Simulation summary

According to r2SCAN meta-GGA, ordered PtCd₀.₅Zn₀.₅ in P4/mmm has a resistivity at 300 K of 3.4 μΩ cm. According to r2SCAN meta-GGA, SnIr₂Li in Fm3̄m has a resistivity at 300 K of 3.4 μΩ cm. At the DFT (PBEsol) level, BaZn2Ge2 in I4/mmm shows a resistivity at 300 K of 39.7 μΩ cm. According to r2SCAN meta-GGA, β-Ta₂H has a resistivity at 300 K of 11.9 μΩ cm.